NbPd9Sn2 [P4/mmm] / r2SCAN / nearest neighbours (Nb–Pd): 2.75 Å / nearest neighbours (Pd–Pd): 2.75 Å / nearest neighbours (Pd–Sn): 2.80 Å
Y4AuC2S [P-6m2] / r2SCAN / plasma frequency: 2.18 eV / rms Fermi velocity: 3.14 ×10⁵ m/s / resistivity times mean free path: 33.8 ×10⁻¹⁶ Ω m² / lowest plasma frequency: 1.26 eV / highest plasma frequency: 2.52 eV / resistivity times mean free path along best axis: 25.8 ×10⁻¹⁶ Ω m²
LiY4BiS8 [R3m] / r²SCAN+rVV10 / formation energy: -1.92 eV/atom
Rb2Er2PaS6 [C2/m] / r²SCAN+rVV10 (remark: 4f levels left out) / energy above hull: 11 meV/atom / density: 4.81 g/cm³ / net moment without 4f moments: 1 μB per formula unit / formation energy with spin-orbit coupling: -2.089 eV/atom
CsTl2NpI8 [P-1] / r²SCAN+U / electrons per atom (filled shells, Np 5f): 3.9 / band centre from the Fermi level (filled shells, Np 5f): -2.41 eV / electrons per atom (filled shells, I 5p): 5.2 / band centre from the Fermi level (filled shells, I 5p): -2.19 eV
C6H10NNaO9S [P-1] / r²SCAN+rVV10 / electron mass (along [1−10]): 13 m_e / electron mass (at 22° from [110]): 30 m_e
MgRuIrO6 [P-31c] / r2SCAN (remark: metallic, and in good metals electrons carry most of the heat) / bulk over shear modulus: 1.84 / longitudinal sound speed: 7.12 km/s / transverse sound speed: 4.00 km/s / mean sound speed: 4.45 km/s / Debye temperature: 612 K / minimum lattice thermal conductivity: 1.8 W/(m K)
Cu3Al2Se6 [I-42d] / r2SCAN / shear modulus: 16.3 GPa / Young's modulus: 43.7 GPa / Poisson ratio: 0.34 / density: 4.88 g/cm³ / hydrostatic bulk modulus: 44.9 GPa / universal anisotropy index: 1.3
Ca2Pd5Au2In [P4/mbm] / r2SCAN / nearest neighbours (Pd–Au): 2.69 Å / nearest neighbours (Ca–Au): 2.76 Å / nearest neighbours (Pd–In): 2.84 Å
AgCuFeF6 [C2/c] / r²SCAN+U / electrons per atom (filled shells, Ag 4d): 9.9 / band centre from the valence band top (filled shells, Ag 4d): -0.67 eV / electrons per atom (filled shells, Cu 3d): 9.1 / band centre from the valence band top (filled shells, Cu 3d): -4.18 eV / electrons per atom (filled shells, Fe 3d): 5.5 / band centre from the valence band top (filled shells, Fe 3d): -6.97 eV
MgAu7Ga2Bi2 [C2/m] / r2SCAN / unscreened plasma energy of free electrons: 5.85 eV / least unscreened plasma energy over polarisations: 3.93 eV / lowest plasmon: 9.84 eV / plasmonic quality −ε1/ε2 at 633 nm: 1.3 / sunlight absorbed by an opaque piece: 20 % / daylight through a 10 nm film: 23 %
NpCu2Ge2 [I4/mmm] / r2SCAN / field gradient Vzz (Cu): -1.36 ×10²¹ V/m² / field gradient's asymmetry (Cu): 0.10 / quadrupole coupling size (Cu): 7.21 MHz / highest NQR line (Cu): 3.61 MHz / field gradient Vzz (Ge): 7.78 ×10²¹ V/m² / field gradient's asymmetry (Ge): 0.00
K3NaVCl6 [R-3c] / r²SCAN+U+rVV10 / electron effective mass: 16.00 m_e
CaY2Cu3 [P4/mmm] / r2SCAN / plasma frequency: 4.87 eV / rms Fermi velocity: 5.64 ×10⁵ m/s / resistivity times mean free path: 12.5 ×10⁻¹⁶ Ω m² / lowest plasma frequency: 4.07 eV / highest plasma frequency: 5.23 eV / resistivity times mean free path along best axis: 11.0 ×10⁻¹⁶ Ω m²
CsSrVSe4 [P2_1/m] / r²SCAN+rVV10 / electron effective mass: 2.10 m_e
Sr3C3Te [P-6m2] / r2SCAN / field gradient Vzz (Te): 10.4 ×10²¹ V/m² / field gradient's asymmetry (Te): 0.00
Ba2Zn2(PO4)2(TeO3) [P2_1/c] / r2SCAN / mean Bader charge (Ba): 1.69 e / mean Bader charge (Zn): 1.38 e / mean Bader charge (P): 3.86 e / mean Bader charge (Te): 2.33 e / mean Bader charge (O): -1.47 e
Cs3(O2)2 [Fdd2] / HSE06 / sizes of the largest moments within atomic spheres (O): 0.20 μB
TiPt3Zn2 [P4/mmm] / r2SCAN / states at the Fermi level per eV per atom of its element (Ti 3d): 0.94 / states at the Fermi level per eV per atom of its element (Pt 5d): 0.23 / states at the Fermi level per eV per atom of its element (Zn 3d): 0.007
La4O2Se3 [C2/m] / r2SCAN / wavelength (dip in reflectance): 600 nm / reflectance (dip in reflectance): 10 %
Y2RuRh [Fm-3m] / r2SCAN / reflectance (450 nm): 35 % / reflectance (550 nm): 39 % / reflectance (633 nm): 53 % / reflectance (650 nm): 56 %
CuC2NH2Br [P-1] / r²SCAN+rVV10 / electron mass (at 15° from b): 1.3 m_e / electron mass (at 11° from a): 6.1 m_e / electron mass (at 5° from the normal to the ab plane): 32 m_e
LiMn2Cl6 [P1] / HSE06 / theoretical band gap: 1.62 eV
YScRu [P-62m] / r2SCAN / bulk modulus: 95 GPa
V2CuSb3 [P-4m2] / r2SCAN / resistivity times mean free path along worst axis: 107 ×10⁻¹⁶ Ω m² / spin polarisation of current: -76 %
ordered Hf0.5Zr0.5O2 [P-4m2] / r2SCAN / hole mass (in the ab plane): 3.0 m_e / hole mass (along c): 1.1 m_e
Pd2AgAl [P4/mmm] / r2SCAN / states at the Fermi level per eV per atom of its element (Pd 4d): 0.20 / states at the Fermi level per eV per atom of its element (Ag 4d): 0.047 / states at the Fermi level per eV per atom of its element (Al 3p): 0.36
Tb10B2Br15 [P-1] / r²SCAN+rVV10 / states at the Fermi level per eV per atom of its element (Tb 5d): 0.73 / states at the Fermi level per eV per atom of its element (B 2p): 0.022 / states at the Fermi level per eV per atom of its element (Br 4p): 0.029
La2Mg4RhCu [Amm2] / r2SCAN / permittivity at 633 nm (ε1): -5.3 / permittivity at 633 nm (ε2): 21
SrScAu2 [Fm-3m], 197Au Mössbauer spectrum / r2SCAN / quadrupole splitting (Au): 0.00 mm/s
PbBi6PtI12 [R-3] / r²SCAN+rVV10 / electrons per atom (filled shells, Pt 5d): 8.9 / band centre from the valence band top (filled shells, Pt 5d): -3.74 eV / electrons per atom (filled shells, I 5p): 5.2 / band centre from the valence band top (filled shells, I 5p): -2.63 eV
Sr2IrPtN [P4/mmm] / r2SCAN / volume: 21.5 Å³/atom